Simulation summary

When Cs3AuSi4 (Pmmn) is calculated with DFT (r2SCAN), the energy of formation is -0.24 eV per atom.
We ran DFT (r2SCAN) on MgNi2Ge (Fm-3m) and found that its energy of formation is -0.25 eV per atom.
When BaPt2As (I41/amd) is calculated with r2SCAN+rVV10, the energy of formation is -0.84 eV per atom.
We ran DFT (r2SCAN) on WRhPd (Imm2) and found that its energy of formation is -0.13 eV per atom.
We ran DFT (r2SCAN) on SrLu2H4O2 (I4/mmm) and found that its energy of formation is -1.79 eV per atom.
When TiV2O7 (P21/c) is calculated with r2SCAN+U, the energy of formation is -2.59 eV per atom.
We ran DFT (r2SCAN) on CsCu3S3 (Pm-3n) and found that its energy of formation is -0.61 eV per atom.
We ran DFT (r2SCAN) on tetragonal PbTiO3 (P4mm) and found that its energy of formation is -2.54 eV per atom. Measurements on it find a formation enthalpy of -286.5 kcal/mol (distorted CaTiO3 type, 298 K).